Simulation summary

r2SCAN on HSE06 geometries predicts that Li at an interstitial site neighboring substitutional Li on the Ga site in wurtzite GaN (charge 0, spin 1/2, about Cs symmetry, nucleus: Ga with 4 N at 1.93 to 1.96 Å, 1.94 Å from the atom with the most spin) has a quadrupole coupling eQVzz/h of ⁶⁹Ga of 14.0 MHz and a net spin on the atom (in its Voronoi cell) of -0.009 electrons. r2SCAN on HSE06 geometries gives substitutional Zn on the Ga site neighboring substitutional C on the O site in monoclinic Ga2O3 (charge 0, spin 1/2, on the Ga site with 4 O at a mean 1.84 Å and the O site with 3 Ga at a mean 1.87 Å, about C1 symmetry, nucleus: Ga with 4 O at 1.81 to 2.00 Å, 2.85 Å from the atom with the most spin) a quadrupole coupling eQVzz/h of ⁶⁹Ga of 43.9 MHz and a net spin on the atom (in its Voronoi cell) of 0.003 electrons.